Q: What does HSE06+D3(BJ)//r²SCAN+rVV10 give for Ru_4 cluster on α-cristobalite SiO2(101) with 4.9 single silanols per nm² (most favorable adsorption geometry found, cluster unreacted with the surface) (remark: the same calculation in r2SCAN+rVV10 missed its lab check; rests on an intact structure that is metastable against reacting with the surface)?
A: The cohesive energy per atom of the adsorbed cluster, including its bonding to the surface, vs. free atoms (positive = bound) is 2.49 eV and the binding energy relative to separate adsorbed clusters of 2 and 2 atoms (positive if bound) is 3.48 eV.

Task: estimate the DFT-HSE06 result for Ni8Bi8SI in P4 (at the r2SCAN equilibrium geometry).
Answer: G/A (ballistic) across (001) 0.435 ×10¹⁵ S/m², G/A (ballistic) across (100) 0.137 ×10¹⁵ S/m², G/A (ballistic) across (110) 0.144 ×10¹⁵ S/m², G/A (ballistic) across (101) 0.404 ×10¹⁵ S/m² and G/A (ballistic) across (111) 0.380 ×10¹⁵ S/m²

Q: What does harmonic transition-state theory on rev-vdW-DF2 give for BCl3(a) → BCl2(a) + Cl(a) on the Ru(0001) facet (remark: this method missed its lab check on barriers)?
A: The log10(kf/s⁻¹) at 200 °C is 12.4, the log10(kf/s⁻¹) at 300 °C is 12.4, the log10(kf/s⁻¹) at 400 °C is 12.5, the common logarithm of the rate constant of the back reaction in s⁻¹ per site, at 300 °C and unit coverages is 4.2 and the log10 of the reaction probability per incident gas molecule at 300 °C is 0.0.

Q: What does ωB97M-V//ωB97X-D3(BJ) give for gaseous ScCl3(PH3) (name: trichloro(phosphine)scandium)?
A: The Cl 3p component of the MO emptied upon vertical ionization is 100 % and the RMS radius of the orbital vacated by vertical ionization is 2.5 Å.

Q: What does DFT (LDA) give for Mg-doped wurtzite Al0.67Sc0.33N with 12.5% cation substitution and compensating N vacancies on 4.17% of N sites (zero external stress, random alloy modelled by one Al26Sc16Mg6N46 SQS) (remark: the same calculation in r2SCAN+rVV10 missed its lab check)?
A: The ε∞,⊥ is 5.51 and the ε∞ (E ∥ c) is 6.05.

Task: estimate the r²SCAN+rVV10 result for the reaction In-O + HF → In-F + H-O of one molecule with one In-O bond in In2O3 (amorphous) (at one 2.3 Å bond picked as typical, with the attacked In bonded to 7 O, and the leaving O to 4 In at angles of 99°, 107° and 121° to the bond, before the molecule comes) (remark: a learned potential made the glass).
Answer: atoms-in-molecules (AIM) charge on the In undergoing attack 1.96 e and net atomic charge of the leaving O from Bader analysis -1.28 e

Task: estimate the r²SCAN on r²SCAN+rVV10 geometries result for a C atom (bonded to H and 2 C, and to Mo of the surface; one of 4 alike) of intact adsorbed MgCp2 on bare Mo(110) (coverage 0.89 per nm²) (remark: partly dissociated, with a bond stretched by over 18%).
Answer: ground-state Bader charge of C -0.28 e, Bader charge on C in the core-hole state, including the charge of the hole -1.24 e, adsorbate's uptake of Bader electrons in response to core ionisation (overstates the charge transfer) 0.80 and range of initial-state C 1s core-level shifts among like atoms (max − min) 0.33 eV

Q: What does ωB97M-V//ωB97X-D3(BJ) give for the process AuO(g) + e⁻ → Au(g) + O⁺(g) + 2e⁻ (remark: not checked against measurements; includes a large, rough spin-orbit shift)?
A: The 0 K thermochemical threshold energy is 15.94 eV.